{"formula": "tetragonal HfTiO4", "sg": "P-4m2", "case": "on the lattice of HfZrO4", "xc": "r2SCAN+SOC", "minimum optical phonon frequency ω_min at the Γ point (imaginary modes negative) [cm-1]": -173.4}
{"formula": "orthorhombic TiMoSi2", "sg": "Pmm2", "xc": "rSCAN", "remark": "doubtful: it includes the strain energy of another functional's geometry", "formation energy per atom [eV atom⁻¹]": -0.37}
{"formula": "monoclinic GeSi2N4", "sg": "P2_1/m", "xc": "PBE", "shortest bond length from Ge to its first coordination sphere [Å]": 1.831, "d_max from Ge to its first coordination shell [Å]": 1.866}
{"formula": "orthorhombic BeGeF4", "sg": "Pnma", "xc": "RPBE", "remark": "doubtful", "mh* (harmonic average over directions) [m_0]": 2.996}
{"formula": "cubic CuAl5S8", "sg": "F-43m", "xc": "r2SCAN", "V/N [Å³/atom]": 17.6}
{"formula": "orthorhombic CdSO4", "sg": "Cmcm", "case": "on the lattice of MgSO4", "xc": "LDA+U", "conduction-band effective mass [m_0]": 0.44}
{"formula": "R8 Si", "sg": "R-3", "case": "+1% biaxial strain in the (0001) plane", "xc": "SevenNet-0 (machine-learned potential)", "minimum optical phonon frequency ω_min at the Γ point (imaginary modes negative) [cm-1]": 130.5}
{"formula": "rhombohedral Ge13Si", "sg": "R3m", "case": "-1.5% biaxial strain in the (10-10) plane", "xc": "r2SCAN", "calculated Eg (direct) [eV]": 0.413}
{"formula": "monoclinic MgCd2Zn3O6", "sg": "Cm", "case": "+1.2% biaxial strain in the (100) plane", "xc": "LDA", "conduction-band effective mass [m_0]": 0.11}
{"formula": "hexagonal Li3Cl2Br", "sg": "P-6m2", "xc": "PBE+D3(BJ)", "mh* (harmonic average over directions) [m_0]": 0.780}
{"formula": "cubic BaTiO3", "sg": "Pm-3m", "case": "+1.5% shear strain between [110] and [001]", "xc": "PBE", "calculated Eg (direct) [eV]": 1.855, "expt.": "unstrained BaTiO3 (Pm-3m): band gap = 3.41 eV (thermal gap from high-temperature equilibrium conductivity (above 600 C), conductivity minimum vs PO2)"}
{"formula": "calcite-type ZnCO3", "case": "+2.25% biaxial strain in the (0001) plane, other dimensions held", "xc": "MACE-MPA-0 (machine-learned potential)", "E_strain [meV/atom]": 9.202, "average in-plane stress (σxx + σyy)/2 (tensile > 0) [GPa]": 6.332}